DFT results

[r²SCAN+rVV10, from the optical spectrum] Mn5Si3-type Y5Si3: plasma frequency of the Drude term = 1.75 eV
[r²SCAN, from the optical spectrum] cubic intermetallic Li4MgZn12Ga12 [I-43m]: plasma frequency of the Drude term = 4.16 eV
[r²SCAN, from the optical spectrum] Ti2TaN3 [P63/mmc]: plasma frequency of the Drude term = 3.29 eV
[r²SCAN+rVV10, from the optical spectrum] monoclinic PtTe4 (platinum telluride) [C2/m]: plasma frequency of the Drude term = 7.00 eV
[r²SCAN, from the optical spectrum] orthorhombic intermetallic Rh2Ir [Cmcm]: plasma frequency of the Drude term = 6.28 eV
[r²SCAN, from the optical spectrum] tetragonal LiGe (lithium germanide) [P4/mmm]: plasma frequency of the Drude term = 9.63 eV
[r²SCAN, from the optical spectrum] Co2Ti10N5TeI2 [P-4m2], wavelength: 555, thickness: 200: plasma frequency of the Drude term = 2.61 eV
[r²SCAN, from the optical spectrum] cubic Na3AuB3H3 [Im-3]: plasma frequency of the Drude term = 1.67 eV
[r²SCAN, from the optical spectrum] orthorhombic intermetallic Ag4Bi3 [Immm]: plasma frequency of the Drude term = 5.79 eV
[r²SCAN, from the optical spectrum] tetragonal Cu5CoGa2S8 (copper cobalt gallium sulfide) [I-4m2], wavelength: 555, thickness: 200: plasma frequency of the Drude term = 2.07 eV
[r²SCAN, from the optical spectrum] trigonal Sc6Sb2SeBr6 [P-31m]: plasma frequency of the Drude term = 2.31 eV
[r²SCAN, from the optical spectrum] hexagonal ReB (rhenium boride) [P-6m2]: plasma frequency of the Drude term = 6.00 eV
[r²SCAN, from the optical spectrum] tetragonal La2ZnGaN2 (lanthanum zinc gallium nitride) [P4mm]: plasma frequency of the Drude term = 4.87 eV
[r²SCAN, from the optical spectrum] monoclinic CaLuHf2N4 (calcium lutetium hafnium nitride) [P2/m]: plasma frequency of the Drude term = 5.03 eV
[r²SCAN, from the optical spectrum] orthorhombic Sn3TaO8 (tin tantalum oxide) [Immm], wavelength: 633, thickness: 10: plasma frequency of the Drude term = 1.00 eV
[r²SCAN, from the optical spectrum] La2NdTe3 [P-62m]: plasma frequency of the Drude term = 1.84 eV
[r²SCAN, from the optical spectrum] monoclinic Cu8Al2Si (copper aluminum silicide) [C2/m]: plasma frequency of the Drude term = 7.23 eV
[r²SCAN, from the optical spectrum] K8TaMo7O24 [P4/mmm]: plasma frequency of the Drude term = 3.92 eV
[r²SCAN+rVV10, from the optical spectrum] orthorhombic LiMgPdAgSb2 [Pmm2]: plasma frequency of the Drude term = 5.54 eV
[r²SCAN, from the optical spectrum] orthorhombic intermetallic Sr7LaPt2 [Cmmm]: plasma frequency of the Drude term = 2.43 eV
[r²SCAN+rVV10, from the optical spectrum] rhombohedral Hf3Sn5S12 (hafnium tin sulfide) [R-3m]: plasma frequency of the Drude term = 3.13 eV
[r²SCAN, from the optical spectrum] trigonal CaZr2N3 (calcium zirconium nitride) [P-3m1]: plasma frequency of the Drude term = 4.29 eV
[r²SCAN, from the optical spectrum] orthorhombic RuVO4 (ruthenium vanadium oxide) [Cmmm]: plasma frequency of the Drude term = 3.50 eV
[r²SCAN, from the optical spectrum] cubic NaWO3: plasma frequency of the Drude term = 5.40 eV
[r²SCAN+rVV10, from the optical spectrum] monoclinic NdScTe6 (neodymium scandium telluride) [Pm]: plasma frequency of the Drude term = 2.67 eV
[r²SCAN, from the optical spectrum] rhombohedral Mg4Cu15Ag5CdZn15 [R-3m]: plasma frequency of the Drude term = 7.99 eV
[r²SCAN, from the optical spectrum] Zr5C3As2 [R-3m]: plasma frequency of the Drude term = 3.98 eV
[r²SCAN, from the optical spectrum] rhombohedral ScTiN2 (scandium titanium nitride) [R-3m]: plasma frequency of the Drude term = 5.74 eV
[r²SCAN, from the optical spectrum] orthorhombic CaYHf2N4 (calcium yttrium hafnium nitride) [Imma]: plasma frequency of the Drude term = 4.89 eV
[r²SCAN, from the optical spectrum] tetragonal Sr8Ni7H24 (strontium nickel hydride) [I4/mmm]: plasma frequency of the Drude term = 3.35 eV
[r²SCAN, from the optical spectrum] trigonal Ca2LuSe2S [P-3m1]: plasma frequency of the Drude term = 3.51 eV
[r²SCAN, from the optical spectrum] PdAl3O6H2 [P-3m1]: plasma frequency of the Drude term = 2.53 eV